Task: estimate the DFT (r2SCAN) result for Ba2BiIrO6 [P-1].
Answer: B_0 137 GPa

Task: estimate the DFT (r2SCAN) result for double perovskite GdSr₂SbO₆.
Answer: ratio of bulk modulus to shear modulus 1.94, longitudinal sound velocity 6.12 km s⁻¹, speed of sound (transverse waves) 3.38 km s⁻¹, Debye sound velocity v_D 3.77 km s⁻¹, Debye characteristic temperature 462 K and κ_ph,min 1.2 W/(m·K)

Q: What does DFT (r2SCAN) give for triclinic C₁₀H₇BrN₂O₂ [P1̄]?
A: The r²SCAN energy gap without spin-orbit interaction is 1.66 eV.

Q: What does r2SCAN+rVV10 shifted to the HSE06 gap give for monoclinic C₉H₅AsS₂ [P2₁/c]?
A: The 589 nm refractive index for polarization 14° off the c-axis is 1.97, the b-axis refractive index at 589 nm is 2.63 and the index of refraction at 42° to the a-axis for a wavelength of 589 nm is 2.68.

Q: What does r2SCAN+U+rVV10 shifted to the HSE06 gap give for MnInBr2F [P4/mmm]?
A: The long-wavelength index of refraction is 2.23, the high-frequency relative permittivity is 4.98, the n(589 nm) is 2.43, the long-wavelength refractive-index anisotropy is 0.051, the Δn at 589 nm is 0.108 and the absorption threshold for vertical transitions at α = 1 μm⁻¹ is 2.17 eV.

Task: estimate the r2SCAN+U+rVV10 result for CsSnVBr6 [P312].
Answer: E(VB) − E(VB−1) in the spin channel of the valence-band maximum 0.14 eV

Q: What does DFT (r2SCAN) give for tetragonal MnMoLaSi₂ [I4̄m2]?
A: The average volume of lanthanum atoms by Bader partitioning is 21.0 Å3, the average volume of molybdenum atoms by Bader partitioning is 18.5 Å3, the average volume of manganese atoms by Bader partitioning is 13.7 Å3 and the average volume of silicon atoms by Bader partitioning is 20.1 Å3.

Task: estimate the DFT (r2SCAN) result for tetragonal Ga₂Rh₅Ca₂Ge [P4/mbm].
Answer: average Bader charge of Ca 1.34 e, average Bader charge of Rh -0.71 e, average Bader charge of Ga 0.29 e and average Bader charge of Ge 0.29 e

Q: What does DFT (r2SCAN) give for Pt2InGa3 [Pmc21]?
A: The Ga 4s orbital occupancy per atom is 1.1, the occupied Ga 4s band centre relative to E_F is -6.74 eV, the Ga 4p orbital occupancy per atom is 2.0 and the occupied Ga 4p band centre relative to E_F is -4.48 eV.

Q: What does DFT (r2SCAN) give for tetragonal In₅CoDy [P4/mmm] (remark: metallic, and in good metals electrons carry most of the heat)?
A: The ratio of bulk modulus to shear modulus is 1.86, the longitudinal sound velocity is 3.93 km s⁻¹, the speed of sound (transverse waves) is 2.20 km s⁻¹, the Debye sound velocity v_D is 2.45 km s⁻¹, the Debye characteristic temperature is 261 K and the κ_ph,min is 0.59 W/(m·K).

Task: estimate the DFT (r2SCAN) result for orthorhombic AuYOS [P222₁].
Answer: ΔE_f -2.16 eV per atom

Task: estimate the DFT (r2SCAN) result for orthorhombic Al₃GaFe₄ [Pmmm].
Answer: stiffness coefficient c11 231 GPa, stiffness coefficient c12 82.4 GPa, stiffness coefficient c13 81.9 GPa, stiffness coefficient c22 207 GPa, stiffness coefficient c23 149 GPa and stiffness coefficient c33 209 GPa

Task: estimate the DFT (r2SCAN) result for monoclinic Ir₂La₄S [C2/m].
Answer: stiffness coefficient c44 18.9 GPa, stiffness coefficient c55 18.5 GPa, stiffness coefficient c66 12.9 GPa, stiffness coefficient c15 0.7 GPa, stiffness coefficient c25 -2.5 GPa and stiffness coefficient c35 -1.0 GPa

Q: What does r2SCAN+rVV10 give for cubic N₂H₈ReBr₆ [Fm3̄m]?
A: The η of the EFG at Br is 0.00, the magnitude of e²qQ/h at the Br site is 232 MHz and the maximum bromine nuclear quadrupole resonance (NQR) frequency is 116 MHz.

Task: estimate the hybrid DFT (HSE06) result for Li15(NH)7(NH2) [Pc].
Answer: calculated smallest valence-to-conduction band separation at the same k-point 3.91 eV and bandgap calculated with spin–orbit coupling (SOC) 3.91 eV

Q: What does r2SCAN+SOC give for cubic USrBa₂O₆ [Fm3̄m]?
A: The r2SCAN+SOC band gap is 2.18 eV.